Compound  Symmetry  Case  Method  Distance from the Sr atom to its nearest neighbour, O (charge -2) [Å]  Displacement of the Sr atom from the lattice site (charge -2) [Å]  Distance from the Sr atom to its nearest neighbour, O (charge -4) [Å]  Displacement of the Sr atom from the lattice site (charge -4) [Å]
WO3  P21/c  Sr on W's site  DD-RSH-CAM  2.27  0.37  2.25  0.17